DFT results

PBE gives a freestanding sheet of rucklidgeite (Bi2PbTe4) (2 layers thick) an E_vac − E_CBM of 3.77 eV.